Computed values

Formula	Space group	System	Functional	Remark	Result
Ti6W5Ru	Immm, no. 71	-	PBEsol	-	average volume per atom 15.3 Å^3/atom
RaAg2SiS4	I222, no. 23	-	PET-MAD-S 1.6 (machine-learned potential)	doubtful: it relaxed to a cell whose proportions differ from the given one's by over 8%	G_Hill 13.76 GPa; Hill-averaged Young's modulus 37.73 GPa; Poisson's ratio from the Hill-averaged bulk and shear moduli 0.371; longitudinal sound velocity vl (polycrystalline) 3.619 km s⁻¹; polycrystalline shear wave velocity 1.639 km s⁻¹; θD from elastic constants 190.1 K
Zr5SSe9	P3m1, no. 156	under 4.5 GPa	HISS	-	theoretical energy gap 0.68 eV
Na2SrSe2	P-3m1, no. 164	biaxially strained by +2% in the (11-20) plane	PBEsol	-	average volume per atom 27.7 Å^3/atom